- Hf4Al3 (P6/mmm): r²SCAN phonon cutoff energy 53 meV
- ZrTe3 (P21/m): PBEsol+SOC phonon cutoff energy 27 meV
- W3Mo (Immm): r²SCAN phonon cutoff energy 33 meV
- ErIr3B2 (P6/mmm): r²SCAN phonon cutoff energy 91 meV
- Pd3B (Pnma): r²SCAN phonon cutoff energy 67 meV
- ZrCu4Ag (F-43m): r²SCAN phonon cutoff energy 40 meV
- TiGeSi (C2/c): r²SCAN phonon cutoff energy 47 meV
- BaZnGe (P63/mmc): r²SCAN phonon cutoff energy 25 meV